Calculations on the reaction NH3* → NH2* + H* on Ru(0001) precovered with 1.9 chd per nm² (1.59 nm² cell, chd: 1,3-cyclohexadiene) with RPBE//rev-vdW-DF2 (remark: the clean surface's cell may differ in width) yield a transition-state destabilization relative to the clean surface, both energies referenced to the gas (positive = less stable) of 0.25 eV. With RPBE//rev-vdW-DF2, we obtain for NH₃* dissociation to NH₂* + H* on (CH₃)₃CN/Mo(110) with 2.9 (CH₃)₃CN species/nm² (slab cell with a surface area of 1.75 nm²) (remark: the clean surface's cell may differ in width) a transition-state destabilization relative to the clean surface, both energies referenced to the gas (positive = less stable) of 0.39 eV. Calculations on the reaction H2* → 2 H* on Ir(111) precovered with 1.9 CH2CHCH2 per nm² (1.03 nm² cell) with r2SCAN+rVV10//rev-vdW-DF2 (remark: the same calculation in rev-vdW-DF2 missed its lab check on clean surfaces' barriers; the saddle is mainly another motion than the bond's breaking; the clean surface's value is doubtful) yield a transition-state destabilization relative to the clean surface, both energies referenced to the gas (positive = less stable) of 0.05 eV.